Calculated properties

compound & symmetry & method & electron band mass [m_e] \\
\hline
Al8P7As & Fmm2 & GGA-PBEsol & 0.31 \\
urea phase IV (CH₄N₂O) & - & vdW-DF3-opt2 & 0.92 \\